orthorhombic Mg3HgB6O13 [Cmm2] by r2SCAN+U, scaled to measurement => Mn²⁺ luminescence energy from r2SCAN+U 2.38 eV
tetragonal ZrHgSiTe [P4/nmm] by r2SCAN+rVV10 => total magnetic moment per atom 0.00 Bohr magnetons per atom
tetragonal Hf3SiO8 [I-42m] by r2SCAN meta-GGA => calculated Eg (direct) 5.33 eV
Sm2Pt3Ge5 [Ibam] by r2SCAN meta-GGA => ΔE for the lowest-energy site swap of two unlike atoms 1.17 eV
Co4Ge3As [P-1] by r2SCAN meta-GGA => compression modulus 160 GPa
monoclinic Ag11V12O36 [Cm] by r2SCAN meta-GGA => compression modulus 84 GPa
tetragonal ordered Fe5Ga0.5Al2.5 [I422] by r2SCAN meta-GGA => average volume per atom 12.6 Å3/atom
hexagonal ScCo3Al6Si2 (0001) [P6/mmm] by r2SCAN meta-GGA => work function 4.17 eV
LaAlO3 [Imma], (121) surface by r2SCAN meta-GGA => surface energy 1.50 J m⁻²
cubic LuNi [Pm-3m] by r2SCAN meta-GGA => G 49 GPa, Young's modulus E 127 GPa
monoclinic CuHg2Be2GaTe6 [P21] by r2SCAN+rVV10 => total magnetic moment per atom 0.00 Bohr magnetons per atom
KCa5Sb3 [P4/nmm] by r2SCAN+rVV10 => G 20 GPa, Young's modulus E 49 GPa
Mn5Si3-type Zr5Si3 [P63/mcm], (10-12) surface by r2SCAN meta-GGA => surface energy 1.88 J m⁻²
tetragonal Cr2SbO6 [P42/mnm] by r2SCAN meta-GGA => total magnetic moment per atom 0.56 Bohr magnetons per atom
orthorhombic SrNdSbS4 [Pnma] by r2SCAN+rVV10 (remark: 4f moments left out) => total magnetic moment per atom 0.00 Bohr magnetons per atom
tetragonal InGa2AlAs4 [I-42m], H at an interstitial site by r2SCAN+rVV10, against HSE06's band edges => position of the defect's donor level below E_CBM 0.60 eV, acceptor charge transition level referenced to the VBM 0.81 eV, ionization energy of the deepest defect level, measured from the nearer band edge 0.60 eV, formation energy of H_i⁺ at the VBM 1.28 eV